Calculated properties

| Compound | Symmetry | System | Method | Result | expt. |
|---|---|---|---|---|---|
| neptunium monotelluride (NpTe) | Fm-3m | Br on the Te site, 1 in every 16 substituted | DFT (PBEsol) | a-axis lattice constant 6.079 Å; average nearest-neighbor distance at the 6-coordinate dopant site 2.974 Å; volume change per atom -0.978 % | - |
| Cd4S3Se | R3m | Zn on the Cd site (site 1 of 8), 1 in every 24 substituted | HSE06 hybrid DFT | a-axis lattice constant 4.191 Å; unit cell dimension c 82.27 Å; average nearest-neighbor distance at the 4-coordinate dopant site 2.399 Å; volume change per atom -0.985 % | - |
| Ba2SnBi2 | P4/mbm | - | r2SCAN meta-GGA | a-axis lattice constant 8.567 Å; unit cell dimension c 5.222 Å | - |
| Nb8AsP7 | Amm2 | Bi on the P site (site 3 of 5), 1 in every 14 substituted | r2SCAN meta-GGA | a-axis lattice constant 3.374 Å; unit cell dimension b 6.789 Å; unit cell dimension c 23.18 Å; average nearest-neighbor distance at the 6-coordinate dopant site 2.727 Å; volume change per atom 2.633 % | - |
| La3YPt8 | Cm | Ni on the Pt site (site 1 of 4), 1 in every 24 substituted | r2SCAN meta-GGA | a-axis lattice constant 9.533 Å; unit cell dimension b 5.502 Å; unit cell dimension c 9.460 Å; average nearest-neighbor distance at the 6-coordinate dopant site 2.627 Å; volume change per atom -0.716 % | - |
| NbW4Mo | Amm2 | - | r2SCAN meta-GGA | a-axis lattice constant 4.508 Å; unit cell dimension b 3.183 Å; unit cell dimension c 13.50 Å; crystal density 15.84 g/cm3; mean NN distance 2.737 Å; minimum interatomic distance 2.704 Å | - |
| TaCo2Cu | Fm-3m | Mn on the Ta site, 1 in every 8 substituted | DFT (PBEsol) | a-axis lattice constant 5.747 Å; average nearest-neighbor distance at the 8-coordinate dopant site 2.430 Å; volume change per atom -1.290 % | - |
| HfTiSSe2Te | Pm | - | r2SCAN+D3(BJ) | a-axis lattice constant 6.347 Å; unit cell dimension b 3.657 Å; unit cell dimension c 6.366 Å; crystal density 6.114 g/cm3; mean NN distance 2.561 Å; average bond length from Hf to its 6 closest atoms 2.639 Å | - |
| Ba2ScAsO6 | Fm-3m | - | r2SCAN meta-GGA | a-axis lattice constant 8.005 Å | - |
| Cu2Al3 | P-3m1 | Ag on the Al site (11-fold site), 1 in every 18 substituted | r2SCAN meta-GGA | a-axis lattice constant 4.118 Å; unit cell dimension c 4.974 Å; average nearest-neighbor distance at the 11-coordinate dopant site 2.737 Å; volume change per atom 0.446 % | - |
| full-Heusler MnCo2Al | - | Cu on the Mn site, 1 in every 8 substituted | DFT (PBEsol) | a-axis lattice constant 5.627 Å; average nearest-neighbor distance at the 8-coordinate dopant site 2.439 Å; volume change per atom 0.137 % | - |
| Hf2PdSb3 | P-4m2 | Zn substituting for Pd, 1 in 4 | r2SCAN meta-GGA | a-axis lattice constant 3.936 Å; unit cell dimension c 8.570 Å; average nearest-neighbor distance at the 8-coordinate dopant site 2.894 Å; volume change per atom 0.009 % | - |
| chalcopyrite copper gallium diselenide | I-42d | Tl on the Ga site, dopant: Tl, 10% | r2SCAN meta-GGA | a-axis lattice constant 5.631 Å; unit cell dimension c 11.19 Å; average nearest-neighbor distance at the 4-coordinate dopant site 2.670 Å; volume change per atom 1.681 % | - |
| cinnabar (mercury sulfide) | P3_221 | - | r2SCAN+rVV10 | a-axis lattice constant 4.161 Å; unit cell dimension c 9.534 Å | a = 4.149, c = 9.495 Å (cinnabar, 298 K, X-ray diffraction) |
| Zr4N5 | - | film with its surfaces parallel to the (100) planes, thickness: approx. 11 Å | DFT (PBEsol) | a-axis lattice constant 4.445 Å; unit cell dimension b 7.190 Å; mean NN distance 2.099 Å; vertical distance between the top and bottom atoms 10.05 Å | - |
| W6Mo | C2/m | - | r2SCAN meta-GGA | a-axis lattice constant 18.22 Å; unit cell dimension b 4.481 Å; unit cell dimension c 2.747 Å; crystal density 17.85 g/cm3; mean NN distance 2.744 Å; angle β between the conventional lattice vectors a and c 95.80 deg | - |